DFT results

one Hf adatom at the A step of Pt(111), the step with a square microfacet by transition-state theory on PBEsol (remark: the same calculation in r2SCAN+rVV10 missed its lab check on barriers; the adatom is metastable, as it's lower once it enters or rearranges the surface) -> per-path rate constant for adatom hopping on the terrace at 25 °C 2e+09 s⁻¹, per-path rate constant for adatom hopping on the terrace at 100 °C 8.4e+09 s⁻¹, per-path rate constant for adatom hopping on the terrace at 250 °C 4.2e+10 s⁻¹, per-path rate constant for adatom hopping on the terrace at 400 °C 1e+11 s⁻¹